Computed values

Compound & System & Method & Thermodynamic transition level ε(0/-1) relative to the valence band maximum at a hydrostatic volumetric strain of -1.5% [eV] & Thermodynamic transition level ε(0/-1) relative to the valence band maximum at a hydrostatic volumetric strain of +1.5% [eV] & (0/-1) transition level above the valence band maximum under +2% biaxial (001) in-plane strain, for the lowest-energy orientation [eV] & (0/-1) charge transition level above the VBM at -1% strain under uniaxial stress along [110], most favorable defect orientation [eV] & (0/-1) charge transition level above the VBM at +1% strain under uniaxial stress along [110], most favorable defect orientation [eV] \\
\hline
Si & Rh$_{\mathrm{i}}$ center, minimum-energy configuration at every charge state & HSE06 & 0.586 & 0.567 & 0.434 & 0.532 & 0.542 \\